Within r2SCAN+rVV10 with HSE06 band edges, Cu(100) on a Bi₁₂GeO₂₀(100) substrate, fit 2 (remark: this method failed a lab check: a barrier's change between two metals on one substrate) is found to have an n-type SBH of 0.806 eV and a p-type SBH of 2.56 eV.